First-principles data

1. N4Ti3Zr in Cmmm, #65, -1.6% (001) biaxial strain: r2SCAN meta-GGA longest distance from Ti to its first shell of neighbours 2.165 Å, strain normal to the (001) plane 1.062 %
2. L11 PtCu in R-3m, +2% uniaxial strain along [0001]: optB86b-vdW calculated band gap 0.00 eV